HISS predicts that silicon at the arsenic position paired with an arsenic vacancy (Si$_\text{As}$–V$_\text{As}$) in GaAs (net spin moment: 1 μB for charge +1, 0 μB for charge 0) (remark: one charge is never the lowest (negative U); one vibration describes it poorly; from an extrapolated curve; such barriers missed their lab check, and real ones can be far lower) has a Marcus activation energy for hole capture by the defect in charge state 0 of 0.04 eV. DFT-HSE06 gives aluminum at the silicon position paired with a carbon vacancy (Al$_\text{Si}$–V$_\text{C}$) in 4H-SiC (on the hexagonal site of C and the quasi-cubic site of Si, magnetic moment 0 μB at charge +1 and 1 μB at charge 0, metastable configuration at charge +1) (remark: such barriers missed their lab check, and real ones can be far lower) a non-radiative electron-capture barrier by Marcus theory, starting from charge state +1 of 0.30 eV, a classical barrier to hole trapping by the defect in charge state 0, from configuration-coordinate curves of 1.24 eV and a Marcus activation energy for hole capture by the defect in charge state 0 of 1.25 eV. HISS gives iridium at the gallium position (Ir$_\text{Ga}$) in GaP (net spin moment: 1 μB for charge +1, 0 μB for charge 0) (remark: the spin is unsure; a lower electronic state was found; such barriers missed their lab check, and real ones can be far lower) a Marcus activation energy for hole capture by the defect in charge state 0 of 0.21 eV. HISS predicts that palladium at the zirconium position (Pd$_\text{Zr}$) in baddeleyite (ZrO$_2$) (N↑ − N↓ equivalent to 1 μB at q = -1 and 0 μB at q = -2, higher-lying local minimum at q = -1) (remark: the carrier changes its orbital on the way; such barriers missed their lab check, and real ones can be far lower) has a non-radiative electron-capture barrier by Marcus theory, starting from charge state -1 of 1.32 eV. DD-r²SCAN gives an arsenic substitutional paired with a tellurium substitutional (As$_\text{Si}$–Te$_\text{Si}$) in Si (net spin moment: 1 μB for charge +2, 0 μB for charge +1) (remark: it has rearranged away from the named sites; the pair isn't bound at some charges; other motions may carry the capture; one vibration describes it poorly; such barriers missed their lab check, and real ones can be far lower) a non-radiative electron-capture barrier by Marcus theory, starting from charge state +2 of 0.38 eV. HISS predicts that N on O's site next to N on O's site in monoclinic HfO2 (space group P21/c) (on the O site with 4 Hf neighbours at a mean 2.20 Å and the O site with 4 Hf neighbours at a mean 2.20 Å, net spin 0 μB at charge 0 and 1 μB at charge -1, in a metastable form at charge 0) (remark: one charge is never the lowest (negative U); a lower electronic state was found; the carrier changes its orbital on the way; such barriers missed their lab check, and real ones can be far lower) has a non-radiative electron-capture barrier by Marcus theory, starting from charge state 0 of 0.00 eV. DFT-HSE06 gives Mg on Al's site next to interstitial H in alpha-Al2O3 (space group R-3c) (net spin 0 μB at charge 0 and 1 μB at charge -1, in a metastable form at charge 0) (remark: one charge is never the lowest (negative U); other motions may carry the capture; one vibration describes it poorly; from an extrapolated curve; such barriers missed their lab check, and real ones can be far lower) a Marcus activation energy for hole capture by the defect in charge state -1 of 0.25 eV. DD-r²SCAN gives tin at the titanium position (Sn$_\text{Ti}$) in anatase TiO$_2$ (space group No. 141) (net spin moment: 1 μB for charge +1, 0 μB for charge 0) (remark: from an extrapolated curve; such barriers missed their lab check, and real ones can be far lower) a non-radiative electron-capture barrier by Marcus theory, starting from charge state +1 of 0.77 eV. DFT-r2SCAN predicts that rhenium at the gallium position (Re$_\text{Ga}$) in beta-Ga$_2$O$_3$ (Ga site with O coordination number 6 and average bond distance 2.00 Å, supercell moment 1 μB for charge +3, 2 μB for charge +2) (remark: such barriers missed their lab check, and real ones can be far lower) has a non-radiative electron-capture barrier by Marcus theory, starting from charge state +3 of 0.78 eV. HISS gives hafnium at the silicon position paired with magnesium at the silicon position (Hf$_\text{Si}$–Mg$_\text{Si}$) in β-Si$_3$N$_4$ (net spin moment: 1 μB for charge -1, 0 μB for charge -2) (remark: such barriers missed their lab check, and real ones can be far lower) a Marcus activation energy for hole capture by the defect in charge state -2 of 0.31 eV. HISS gives silver at the silicon position (Ag$_\text{Si}$) in alpha-quartz SiO$_2$ (net spin moment: 0 μB for charge -1, 1 μB for charge -2) (remark: a lower electronic state was found; one vibration describes it poorly; other motions may carry the capture; such barriers missed their lab check, and real ones can be far lower) a non-radiative electron-capture barrier by Marcus theory, starting from charge state -1 of 0.81 eV. DFT-r2SCAN gives yttrium at the zirconium position paired with interstitial hydrogen (Y$_\text{Zr}$–H$_\text{i}$) in HfZrO$_4$ (space group No. 7) (N↑ − N↓ equivalent to 1 μB at q = -1 and 0 μB at q = -2, higher-lying local minimum at q = -1) (remark: one charge is never the lowest (negative U); the host also self-traps holes; such barriers missed their lab check, and real ones can be far lower) a Marcus activation energy for hole capture by the defect in charge state -2 of 0.01 eV. DFT-HSE06 predicts that strontium at the aluminum position (Sr$_\text{Al}$) in AlN (net spin moment: 2 μB for charge +1, 1 μB for charge 0) (remark: the carrier changes its orbital on the way; such barriers missed their lab check, and real ones can be far lower) has a Marcus activation energy for hole capture by the defect in charge state 0 of 0.00 eV. HISS predicts that lithium at the gallium position paired with zinc at the gallium position (Li$_\text{Ga}$–Zn$_\text{Ga}$) in GaN (net spin moment: 2 μB for charge -1, 1 μB for charge -2) (remark: the pair isn't bound at some charges; such barriers missed their lab check, and real ones can be far lower) has a non-radiative electron-capture barrier by Marcus theory, starting from charge state -1 of 0.93 eV and a Marcus activation energy for hole capture by the defect in charge state -2 of 0.10 eV. DFT-HSE06 predicts that manganese at the indium position (Mn$_\text{In}$) in InP (net spin moment: 4 μB for charge 0, 5 μB for charge -1) (remark: depends on the cell's size; such barriers missed their lab check, and real ones can be far lower) has a Marcus activation energy for hole capture by the defect in charge state -1 of 0.03 eV. DFT-HSE06 gives magnesium at the tin position (Mg$_\text{Sn}$) in rutile SnO$_2$ (space group No. 136) (net spin moment: 3 μB for charge +1, 2 μB for charge 0) (remark: the same atoms are lower as another defect; the spin is unsure; the carrier moves to other atoms on the way, and a lower barrier may exist; from an extrapolated curve; such barriers missed their lab check, and real ones can be far lower) a non-radiative electron-capture barrier by Marcus theory, starting from charge state +1 of 0.53 eV. DFT-r2SCAN predicts that interstitial hydrogen (H$_\text{i}$) in 2H-WS$_2$ (space group No. 194) (net spin moment: 1 μB for charge 0, 0 μB for charge -1) (remark: such barriers missed their lab check, and real ones can be far lower) has a non-radiative electron-capture barrier by Marcus theory, starting from charge state 0 of 0.03 eV and a Marcus activation energy for hole capture by the defect in charge state -1 of 1.67 eV. DFT-r2SCAN gives phosphorus at the oxygen position (P$_\text{O}$) in ZnO (net spin moment: 1 μB for charge +4, 0 μB for charge +3) (remark: it has rearranged away from the named sites; one charge is never the lowest (negative U); the same atoms are lower as another defect; an unsure charge correction; one vibration describes it poorly; one charge would lose its carrier to a band; such barriers missed their lab check, and real ones can be far lower) a non-radiative electron-capture barrier by Marcus theory, starting from charge state +4 of 0.05 eV, a classical barrier to hole trapping by the defect in charge state +3, from configuration-coordinate curves of 0.36 eV and a Marcus activation energy for hole capture by the defect in charge state +3 of 0.27 eV. HISS gives antimony at the yttrium position (Sb$_\text{Y}$) in bixbyite Y$_2$O$_3$ (Y site with O coordination number 6 and average bond distance 2.28 Å, supercell moment 0 μB for charge -2, 1 μB for charge -3) (remark: it has rearranged away from the named sites; one charge is never the lowest (negative U); one vibration describes it poorly; from an extrapolated curve; such barriers missed their lab check, and real ones can be far lower) a non-radiative electron-capture barrier by Marcus theory, starting from charge state -2 of 0.38 eV. DFT-HSE06 gives tellurium at the oxygen position (Te$_\text{O}$) in bixbyite In$_2$O$_3$ (net spin moment: 1 μB for charge +1, 0 μB for charge 0) (remark: one charge is never the lowest (negative U); the host also self-traps holes; such barriers missed their lab check, and real ones can be far lower) a Marcus activation energy for hole capture by the defect in charge state 0 of 0.31 eV. DFT-r2SCAN gives carbon at the oxygen position (C$_\text{O}$) in A-La$_2$O$_3$ (N↑ − N↓ equivalent to 0 μB at q = +4 and 1 μB at q = +3, higher-lying local minimum at q = +4) (remark: one charge is never the lowest (negative U); such barriers missed their lab check, and real ones can be far lower) a non-radiative electron-capture barrier by Marcus theory, starting from charge state +4 of 0.25 eV. DFT-HSE06 predicts that ruthenium at the titanium position (Ru$_\text{Ti}$) in tetragonal SrTiO$_3$ (net spin moment: 2 μB for charge 0, 1 μB for charge -1) (remark: the carrier changes its orbital on the way; depends on the cell's size; may include a distortion of the host itself; such barriers missed their lab check, and real ones can be far lower) has a non-radiative electron-capture barrier by Marcus theory, starting from charge state 0 of 0.01 eV and a Marcus activation energy for hole capture by the defect in charge state -1 of 0.69 eV. DD-r²SCAN predicts that a vacancy of Al in zinc-blende AlAs (space group F-43m) (net spin 2 μB at charge -1 and 1 μB at charge -2) (remark: the spin is unsure; the carrier changes its orbital on the way; such barriers missed their lab check, and real ones can be far lower) has a non-radiative electron-capture barrier by Marcus theory, starting from charge state -1 of 0.67 eV and a Marcus activation energy for hole capture by the defect in charge state -2 of 0.66 eV. DD-r²SCAN gives Sn on Mg's site in MgO (space group Fm-3m) (net spin 1 μB at charge +1 and 0 μB at charge 0) (remark: one charge is never the lowest (negative U); such barriers missed their lab check, and real ones can be far lower) a non-radiative electron-capture barrier by Marcus theory, starting from charge state +1 of 0.39 eV.